Simulation summary

compound, space group, method, cell volume per atom [Å^3/atom]
ordered W0.5Mo0.5O3, "R3m, #160", PET-MAD-S 1.6 (machine-learned potential), 14.2